Computed values

CsLiLa2S4 (Cmcm, no. 63); r2SCAN+rVV10; modulus of rigidity: 24 GPa; elastic modulus: 61 GPa
CaPb3Te4 (Cmmm, no. 65); r2SCAN+rVV10; modulus of rigidity: 26 GPa; elastic modulus: 65 GPa
tellurium(VI) fluoride (Pnma, no. 62); r2SCAN+rVV10; modulus of rigidity: 9 GPa; elastic modulus: 23 GPa
MoBe3 (R-3m, no. 166); DFT (r2SCAN); modulus of rigidity: 164 GPa; elastic modulus: 380 GPa
BaSi4O9 (P-6c2); DFT (r2SCAN); modulus of rigidity: 82 GPa; elastic modulus: 207 GPa
Hf2ZnC (P6_3/mmc, no. 194); DFT (r2SCAN); modulus of rigidity: 79 GPa; elastic modulus: 198 GPa
D019 Fe3Sn (P6_3/mmc, no. 194); DFT (r2SCAN); modulus of rigidity: 52 GPa; elastic modulus: 136 GPa
full-Heusler Co2MnSn; DFT-PBEsol; modulus of rigidity: 89 GPa; elastic modulus: 231 GPa
zinc-blende gallium bismide (F-43m, no. 216); r2SCAN+rVV10; modulus of rigidity: 24 GPa; elastic modulus: 62 GPa
BaGa(BO3)F2 (P6_3/m, no. 176); DFT (r2SCAN); modulus of rigidity: 43 GPa; elastic modulus: 109 GPa
K2PdAs2 (Cmcm, no. 63); r2SCAN+rVV10; modulus of rigidity: 14 GPa; elastic modulus: 35 GPa
MgCdO2 (I4_1/amd, no. 141); DFT (r2SCAN); modulus of rigidity: 76 GPa; elastic modulus: 196 GPa
V2GeC (P6_3/mmc, no. 194); DFT (r2SCAN); modulus of rigidity: 108 GPa; elastic modulus: 273 GPa
Hg3CdS4 (P-43m); r2SCAN+rVV10; modulus of rigidity: 14 GPa; elastic modulus: 38 GPa
rock-salt SrSe (Fm-3m); DFT (r2SCAN); modulus of rigidity: 30 GPa; elastic modulus: 74 GPa
Ca4Ni3C5 (C2/m, no. 12); DFT (r2SCAN); modulus of rigidity: 35 GPa; elastic modulus: 94 GPa